bond scission of adsorbed CH$_{2}$C(O)CHC(CH)O that gives CH$_{2}$C(O)CHC(C)O* and H* on ruthenium (0001) / RPBE//rev-vdW-DF2 / transition-state energy relative to the adsorbed reactant: 0.45 eV
single Bi atom on suspended single-layer 1H-MoS$_{2}$ with one V_S in the top face, transition-state structure for through-plane migration across the sheet / r²SCAN+rVV10 / Δz from the sheet mid-plane (positive upward): -1.20 Å / Bader charge of Bi: 0.51 e / Hirshfeld magnetic moment of Bi: 0.13 μ_B / net spin magnetization: 1 μ_B / minimum Bi–S separation: 2.42 Å / minimum Bi–Mo separation: 2.68 Å
4H-SiC, titanium interstitial defect, 4H polytype, charge +1, spin 3/2, about C3v symmetry, nucleus: C with 4 Si at 1.79 to 1.89 Å, 4.0 Å from the atom with the most spin, mean of 3 alike / r²SCAN on HSE06 geometries (remark: in a test radical the isotropic part was over 25% off the all-electron value) / isotropic HFCC for ¹³C: 4.26 MHz / b(¹³C) (where A∥ = a + 2b): 0.56 MHz
hydrogenated amorphous silicon carbonitride (SiCN:H) with 39% H (modelled as Si36N22C28H54), reaction Si-H + HCl → Si-Cl + H2 of one molecule with one Si-H bond, lowest found in a search over such bonds / r²SCAN on r²SCAN+rVV10 geometries (remark: barely checked against measurements; the glass is a bond-switching model; probably about 0.2 eV too low, to judge by coupled cluster on molecules) / reaction barrier measured from the free molecule and the empty glass: 0.89 eV
wurtzite GaN in P6$_{3}$mc, lithium–lithium complex ($\mathrm{Li_{Ga}}$–$\mathrm{Li_{i}}$), charge -1, Cs symmetry, local vibrational mode: the 5th highest of 9 found about its light atoms, in a phonon gap / DFT-r2SCAN (remark: its lab check passed, but had no case like this; further local modes may be missing) / ν$_{harm}$: 472 cm-1 / harmonic wavenumber (⁶Li in place of ⁷Li at both of the defect's Li): 481 cm-1
isolated neutral Rb–Pd diatomic system, collision: head-on, energy: CM frame, electronic state: lowest found / scalar-relativistic MP2 (remark: not checked against measurements) / r$_{min}$ at 1000 eV: 0.665 Å / r$_{min}$ at 3000 eV: 0.4715 Å
H_O (one H on an O site) in amorphous In-Ga-Zn oxide with In:Ga:Zn = 1:3:6, defect charge 0, H lying 2.38 Å from the closest O and bound to Ga at 1.58 Å and to Zn at 2.01 and 2.13 Å / DFT-r2SCAN (remark: a learned potential made the glass) / Bader charge of H: -0.46 e
HfO$_{2}$ in the monoclinic P21/c phase with cation-site fractions of 3.12% Gd and 3.12% Sc and a compensating O-site vacancy fraction of 1.56%, cell and ions relaxed to zero stress, single Hf$_{30}$GdScO$_{63}$ SQS cell / r²SCAN+rVV10 / monoclinic angle: 99.2 degrees / unit-cell volume per cation site: 34.45 Å³
CH$_{3}$C(CH$_{2}$)OH/Mo(110) adsorption system / r²SCAN+rVV10//rev-vdW-DF2 (remark: the same calculation in rev-vdW-DF2 missed its lab check on binding energies) / harmonic free energy of adsorption at 10 Pa and 200 °C: -0.80 eV / harmonic free energy of adsorption at 10 Pa and 300 °C: -0.51 eV / harmonic free energy of adsorption at 10 Pa and 400 °C: -0.23 eV
α-quartz SiO2 in P3221, interstitial N, net spin 0 μB at charge -1 and 1 μB at charge -2, in a metastable form at charge -1 / DFT-r2SCAN (remark: a lower electronic state was found; one charge is never the lowest (negative U); one vibration describes it poorly; from an extrapolated curve; such barriers missed their lab check, and real ones can be far lower) / classical electron-capture energy barrier from the crossing of the configuration-coordinate curves, initial charge -1: 0.48 eV / nonradiative electron capture barrier in the Marcus approximation, charge state -1 before capture: 0.37 eV / height of the crossing point above the initial-state minimum in the configuration coordinate diagram, hole capture at q = -2: 2.29 eV / non-radiative hole-capture barrier by Marcus theory, starting from charge state -2: 0.17 eV
dissociative electron attachment to gas-phase ZrCl$_{2}$(OH) yielding Cl⁻ and ZrCl(OH) / CCSD(T)//ωB97X-D3(BJ) (remark: not checked against measurements; a ground state's spin is unsure) / E$_{th}$ (thermochemical, 0 K): 1.85 eV
In-Ga-Zn oxide (amorphous, 5:1:6 metal atomic ratio), In atom (bonded to 5 O; 4.00 Å from the defect) at an O vacancy holding one H (charge -1; as H on metal; the missing O was bonded to 3 In; nearest metals In at 1.9 Å, In at 2.2 Å, In at 2.4 Å, In at 2.5 Å and Ga at 3.6 Å) / DFT-r2SCAN (remark: not checked against measurements; a learned potential made the glass; it may ionize in a larger cell; metals trap two of the electrons, and in HSE06 such forms are almost never as stable as charge +1; includes a lasting rearrangement of the glass; without the cell's charged background, about 0.2 eV higher per unit of positive charge; with the core hole its sign may differ) / In 1s binding energy shift in the initial-state approximation, relative to the In mean in the pristine film: 0.59 eV / ΔE$_{B}$(In 1s, initial state) with respect to the same site in the defect-free cell: 0.08 eV
HfZrO$_{4}$ in Pc, oxygen–zirconium divacancy ($\mathrm{V_{O}}$–$\mathrm{V_{Zr}}$), polar orthorhombic phase, Hf and Zr in alternate (001) planes, charge -3, spin 1/2, on the O site with 1 Hf and 2 Zr at a mean 2.11 Å, about C1 symmetry, nucleus: Hf with 7 O at 2.04 to 2.25 Å, 6.07 Å from the atom with the most spin / DD-PBE0 on HSE06 geometries / atomic spin population (Voronoi partitioning): 0.002 electrons
InAl$_{7}$N$_{8}$ in Cm, tantalum interstitial defect, chemically ordered alloy / DFT-r2SCAN (remark: this charge state isn't settled) / d$_{NN}$(Ta–N) at q = +5: 1.98 Å / d$_{NN}$(Ta–N) at q = +4: 1.91 Å / d$_{NN}$(Ta–N) at q = +3: 2.06 Å / d$_{NN}$(Ta–N) at q = +2: 2.08 Å / d$_{NN}$(Ta–N) at q = +1: 2.04 Å / d$_{NN}$(Ta–N) at q = 0: 2.07 Å
amorphous InGaZnO4 of low density (5.53 g/cm³), O atom (neighbours Ga at 1.89 Å (which has 4 O), Zn at 1.89 Å (3 O), Zn at 2.08 Å (4 O), In at 2.28 Å (5 O); 2.64 Å from the defect) at an O vacancy holding one H (charge +1; as H on metal; the missing O was bonded to 2 In and 1 Zn; nearest metals In at 2.1 Å, In at 2.1 Å, Zn at 2.7 Å, Zn at 3.6 Å and Zn at 3.6 Å) / DFT-r2SCAN (remark: such values missed their lab check; a learned potential made the glass) / ¹⁷O QCC (C_Q): 2.24 MHz / η (EFG): 0.71
NiAl in Pm-3m, Mg migration by the vacancy mechanism, on Ni's site, paired with a vacancy of Ni / optB86b-vdW on r²SCAN geometries (remark: the same calculation in r2SCAN missed its lab check; an upper bound) / E$_{a}$ for diffusion at constant c$_{v}$: 2.44 eV
hydrogenated amorphous carbon (a-C:H) with 36% H (modelled as C96H54), reaction C=C + H2O → C(OH)-CH of one molecule with one C=C bond, at one 1.34 Å bond picked for a low transition state, with the attacked C bonded to 3 C, and the double bond's other C to 1 H and 2 C at angles of 116° and 128° to the bond, in the product / r²SCAN+rVV10 (remark: the glass is a bond-switching model) / distance from the attacked C to the double bond's other C: 1.55 Å / r(C_attacked–O_molecule): 1.46 Å / internuclear distance r from the transferred H to the O of the attacking molecule: 2.22 Å / distance from the double bond's other C to the transferred H: 1.10 Å
uncoated TiN(100) substrate, ordered monolayer of the phosphonic acid C6H7O3P (R-PO(OH)2 → RPO3* + H2, R = phenyl), 3.2 × 10¹⁴ molecules/cm², 2 per cell / rev-vdW-DF2 (remark: this kind of calculation missed its lab check; such tilts were far too large) / mean tilt angle θ of the tails relative to the surface normal: 4 degrees
HF-modified α-Al$_{2}$O$_{3}$(0001) (5.1 molecules/nm² adsorbed on the bare surface), 1.37 nm² slab cell / HSE06//r²SCAN+rVV10 (remark: a rebuilt layer, which a real surface needn't reach) / shift of the vacuum level from the unmodified surface, relative to the potential deep in the slab: 1.88 eV
*SiHCl → *SiH + *Cl on Mo$_{5}$Si$_{3}$(110) (Si-terminated) / r²SCAN+rVV10//rev-vdW-DF2 (remark: the same calculation in rev-vdW-DF2 missed its lab check) / transition-state energy relative to the adsorbed reactant: 0.87 eV
the aqueous cleavage of the Y-O bond of Y(OH)F(H2O)-OY(OH)2(H2O) (a cluster model of Y2O3) by HF2⁻, 3 further explicit waters, etchant at 1 mol/L, a path on which the metal first binds the new group / PBE0-D3(BJ)/SMD//B3LYP-D4 (remark: this method missed its lab check; rough, as its top isn't a saddle; the metal has fewer neighbors than in many solids, so may react far more easily than its film; the metal may hold too few waters; ωB97M-V's barriers on metals are below measured ones; forms with a further bridge, which can be much lower, were left out) / effective activation Gibbs energy at 25 °C (maximum rise above the lowest preceding minimum, reactants included): 33.1 kJ mol⁻¹ / log10 of the Eyring rate constant per bond (s⁻¹) at 25 °C and 1 M etchant: 7.0
aqueous cleavage of the Si-N bond of SiCl(OH)2-NHSiH3 (a cluster model of nitride with leftover Cl) by water, extra explicit H2O: 3, medium: pure water, mechanism: associative / ωB97M-V/SMD//B3LYP-D4 (remark: this method missed its lab check) / relative Gibbs energy of the post-reaction complex (25 °C, separated reactants as zero): -18.2 kJ mol⁻¹
In-Ga-Zn oxide (amorphous, 10:1:1 metal atomic ratio), In atom (bonded to 6 O; 3.96 Å from the defect) at an O vacancy holding one H (charge +1; as H on metal; the missing O was bonded to 3 In; nearest metals In at 1.9 Å, In at 2.2 Å, In at 2.8 Å, In at 3.3 Å and In at 3.6 Å) / HSE06 on r²SCAN geometries (remark: such values missed their lab check, which had only other elements; a learned potential made the glass) / C_Q(¹¹⁵In): 173 MHz
Al substituting for In, with extra H, close to the interface of amorphous Al$_{2}$O$_{3}$ with bixbyite-type In$_{2}$O$_{3}$(001), 6.6 Å inside the bixbyite In$_{2}$O$_{3}$ layer, measured from interface 1 / DFT-HSE06 (remark: one site in one model; its depth differs with its charge) / total spin magnetization in charge state +3: 0.00 μ_B